DFT results

PBEsol run on AlB2-type TaB2 in P6/mmm finished: cell length a = 3.087 Å, lattice constant c = 3.289 Å, density = 12.39 g/cm³, mean nearest-neighbour distance = 1.997 Å; vs lab value: a = 3.074, c = 3.29 Å (AlB2 type), density 12.6 g/cm³ (AlB2 type, X-ray density)